Computed values

compound	case	theory	remark	result
atomic O adsorbed on bare monoclinic HfO2(001)	coverage 0.95 per nm²	r²SCAN+rVV10	the surface is metastable, as it has a lower form	shortest bond length between an O atom of the adsorbate and an Hf atom of the surface 2.09 Å; minimum O–O bond length, adsorbate to surface 1.49 Å
gaseous Au(CO)⁻	singlet, anion of: carbonylgold	ωB97X-D3(BJ)	-	Hirshfeld charge on Au -0.79 e; total Hirshfeld charge of the carbon monoxide ligand -0.21 e
gaseous LuCl3	-	PBE0-D3(BJ)	-	d_Lu-Cl (central atom-ligand bond) 2.390 Å; q(Lu) of the central atom, IAO 1.23 e; QTAIM atomic charge q(Lu) at the central atom 2.13 e
InMe3 adsorbed on Si(100)-(2×1), with one Cl on each dimer atom	coverage 0.85 per nm², reacted: split into InC2H6Cl (with Cl from the surface, unbound) and CH3 (on Si), 1 In-C bond opened	rev-vdW-DF2//r²SCAN+rVV10	not checked against measurements; other products may be lower	reactive adsorption energy E_ads vs. gas-phase adsorbate (more negative = stronger binding) -1.30 eV
diamond (space group Fd-3m) doped with 1.56 at.% substitutional boron on carbon sites (2.8×10²¹ atoms/cm³)	periodic charge-neutral doping, pristine r2SCAN lattice constants, SOC not included	r²SCAN	the same calculation in HSE06 missed its lab check	calculated Δ(E_C − E_V) of the pristine host with the same density p of jellium-compensated holes 0.026 eV; optical mass of the pristine host at the same hole density with compensating jellium 0.518 mₑ; unscreened plasma energy of the pristine host with as many holes and a uniform compensating background charge 2.71 eV
amorphous InGaZnO4 (cooled at 270 K/ps)	O atom (bonded to 1 In, 1 Ga and 1 Zn at 1.84 to 2.13 Å) (the higher in coupling of 2 such), defect-free, quenched sample 5	r²SCAN	such values missed their lab check; a learned potential made the glass	¹⁷O quadrupole coupling C_Q (eQV_zz/h) 5.55 MHz; EFG tensor asymmetry 0.65
a-InGaO (In:Ga = 1:5)	O atom (bonded to 3 Ga; 3.22 Å from the defect) at an O vacancy holding one H (charge -1; as H on metal; the missing O was bonded to 1 In and 3 Ga; nearest metals Ga at 1.5 Å, Ga at 2.1 Å, Ga at 2.1 Å, In at 2.3 Å and In at 3.5 Å)	LAK on r²SCAN geometries	such values missed their lab check; a learned potential made the glass; metals trap two of the electrons, and in HSE06 such forms are almost never as stable as charge +1	¹⁷O quadrupole coupling C_Q (eQV_zz/h) 5.25 MHz
clean (111) surface of copper	reaction H2 → H* + H*, A = 0.88 nm², P = 10 Pa	transition-state theory on optB88-vdW//r²SCAN+rVV10	r2SCAN+rVV10 missed its lab check on barriers	activation energy for reaction out of the adsorbed state from the Arrhenius equation at 250 °C 0.58 eV; decadic logarithm of the rate coefficient in s⁻¹ for reaction out of the adsorbed state at 250 °C 4.0; log10 of the back-reaction rate constant in s⁻¹ at 250 °C 5.5; log10 of the reaction probability at 250 °C -7.7
the reaction MoO(N(CH3)2)* → Mo(N(CH3)2)* + O* on Mo(111)	-	RPBE//rev-vdW-DF2	-	activation barrier relative to the adsorbed reactant 0.88 eV
amorphous In-Ga-Zn oxide (In:Ga:Zn = 2:1:2)	28 Zn atoms, defect-free, quenched sample 1	r²SCAN with semicore states	such values missed their lab check; a learned potential made the glass	mean absolute C_Q(⁶⁷Zn) (all sites) 24.8 MHz; ⟨abs(C_Q)⟩ of ⁶⁷Zn over the 21 sites with 4 Zn–O bonds each 23.5 MHz; ⟨abs(C_Q)⟩ of ⁶⁷Zn over the 6 sites with 5 Zn–O bonds each 23.6 MHz
Al0.75Sc0.25N, layered hexagonal, buckling suppressed by constraint, La dopant on 8.33% of cation sites	epitaxial constraint: wurtzite-phase (0001), biaxial strain +3%, single quasirandom configuration, Al32Sc12La4N48	r²SCAN+rVV10	-	average QTAIM atomic charge of Al 2.50 e; average QTAIM atomic charge of La 1.75 e; average QTAIM atomic charge of Sc 1.87 e; average QTAIM atomic charge of N -2.28 e
reaction Ti(O)H(g) + e⁻ → TiO⁻(g) + H(g)	-	B2GP-PLYP-D3(BJ)//ωB97X-D3(BJ)	not checked against measurements	0 K thermochemical limit for the reaction 1.32 eV
the reaction Al(CH3)ClI* → Al(CH3)I* + Cl* on Al-terminated θ-CuAl2(001)	-	rev-vdW-DF2	-	Al-Cl separation at the saddle point for the dissociating bond 3.24 Å; magnitude of the imaginary vibrational wavenumber at the saddle point, slab kept rigid 77 cm⁻¹; Bader charge on the adsorbate in the transition state (net) -1.28 e; change in forward activation energy on including zero-point energy -0.02 eV
amorphous In-Zn oxide (In:Zn = 1:1)	In atom (neighbours O at 2.08, 2.11, 2.16, 2.21, 2.23 and 2.51 Å; nearest metal Zn at 3.00 Å; 3.27 Å from the defect) at interstitial H (charge 0; as H on metal; nearest metals Zn at 1.8 Å, Zn at 1.8 Å, In at 2.9 Å, In at 3.0 Å and Zn at 3.2 Å)	r²SCAN	a learned potential made the glass; the structure isn't a minimum in HSE06; this method's Ga and In couplings were 30 to 70% too small in two measured radicals; the isotropic part lacks core polarization; this form is never the stable one in HSE06	¹¹⁵In Fermi contact hyperfine coupling -39.7 MHz; principal value of A(¹¹⁵In) with the smallest magnitude -39.0 MHz; ¹¹⁵In HFCC (intermediate-magnitude principal component) -39.6 MHz; largest-magnitude principal value of the ¹¹⁵In hyperfine tensor -40.5 MHz
Si in place of one Ti atom 1.0 Å below the Si-terminated C54-TiSi2(111) surface	shortest axis a, longest axis c	rev-vdW-DF2	the clean surface is partly reconstructed; a whole plane shifted sideways, so it may depend on the slab's size	signed vertical distance of Si above the clean slab's top atoms -0.97 Å; deviation of the silicon atom from the regular lattice position 0.50 Å; r(Si–Si) to the nearest neighbouring Si atom 2.43 Å; closest silicon–titanium contact distance 2.70 Å; partial charge on Si from Bader analysis -0.07 e; largest shift in a host atom's position 0.59 Å
GaN, layered hexagonal, buckling suppressed by constraint, Sc dopant on 8.33% of cation sites	stress-free, Ga44Sc4N48 SQS supercell, one configuration	GGA-PBEsol	-	lattice constant a 3.344 Å; unit-cell dimension along the c axis 4.665 Å